Calculated properties

According to r2SCAN meta-GGA, Y3AsS2 (P-3m1) has a volume per atom of 22.3 Å3/atom. According to Stillinger-Weber (force field), Hg3SSe2 (Cmc2_1) has a volume per atom of 27.1 Å3/atom. According to MACE-MPA-0 (machine-learned potential), CuCo2Ta3 (P4/mmm) has a volume per atom of 14.5 Å3/atom. According to PET-MAD-S 1.6 (machine-learned potential), Zn2Au2La (I4/mmm) has a volume per atom of 20.6 Å3/atom. At the MACE-MPA-0+D3(BJ) (machine-learned potential) level, ordered CuSbSe0.75S0.25Te (Pm) shows a volume per atom of 24.5 Å3/atom. At the DFT (PBEsol) level, Al4Rh2CoMn (I4mm) shows a volume per atom of 12.5 Å3/atom. According to PET-OMAD-S (machine-learned potential), Pt4Ru5 (I4/mmm) has a volume per atom of 14.0 Å3/atom. According to MACE-MPA-0 (machine-learned potential), LaCrF6 (Fm-3m) has a volume per atom of 19.7 Å3/atom.